Computed values

formula  system  theory  remark  result
amorphous GaZnO_x (Ga/Zn = 1/2)  Zn atom (bonded to 4 O at 1.86 to 2.03 Å), melt-quench model no. 4, without defects  DFT (r2SCAN)  such values missed their lab check; a learned potential made the glass; the sign means little, as η is near 1  ⁶⁷Zn quadrupole coupling constant (C_Q) 30.2 MHz; EFG asymmetry parameter η 0.91
amorphous In-Zn oxide (In:Zn = 1:5)  Zn atom (bonded to 4 O; 3.77 Å from the defect) at an O vacancy holding two H (charge 0; as two H on metals; the missing O was bonded to 2 In and 2 Zn; nearest metals Zn at 2.1 Å, Zn at 2.1 Å, In at 2.2 Å, In at 2.8 Å and Zn at 3.2 Å)  HSE06 on r2SCAN geometries  such values missed their lab check; a learned potential made the glass  ⁶⁷Zn quadrupole coupling constant (C_Q) -11.8 MHz
amorphous Ga-Zn oxide (Ga:Zn = 1:5)  Zn atom (bonded to 4 O; 2.45 Å from the defect) at interstitial H (charge +1; as a hydroxyl; nearest metals Zn at 2.4 Å, Zn at 2.5 Å, Zn at 2.6 Å, Zn at 2.8 Å and Zn at 2.8 Å)  DFT (r2SCAN)  such values missed their lab check; a learned potential made the glass  ⁶⁷Zn quadrupole coupling constant (C_Q) 17.2 MHz; EFG asymmetry parameter η 0.73